Computed values

## K4SiGeAs4 (space group #23)
MACE-MPA-0+D3(BJ) (machine-learned potential) results
VRH shear modulus G: 7.53 GPa
polycrystalline Young's modulus (Hill): 20.89 GPa
highest zone-center phonon frequency of the computed cell: 362.4 cm^-1
energy relative to the composition-weighted average of K2SiAs2 and K2GeAs2 in their Ibam forms: 1.294 meV atom⁻¹
Poisson's ratio from the Hill-averaged bulk and shear moduli: 0.387
v_L (polycrystal): 3.599 km s⁻¹

## Y2C (space group #63)
DFT-r2SCAN results
formation enthalpy: -0.4 eV per atom

## SrMgAg2Si2 (space group C2/m)
DFT-HSE06 results
DOS near E_F (about ±0.4 eV): 0.337 states/eV per atom

## TiN (space group #194), initially wurtzite
DFT-r2SCAN results
D_calc: 4.618 g/cc
mean distance to the closest neighbouring atom: 2.016 Å
lattice parameter a: 3.492 Å
c lattice constant: 4.214 Å
closest interatomic contact involving titanium: 2.016 Å
observed: TiN (cubic, Fm-3m): density = 5.4 g/cm³ (293 K)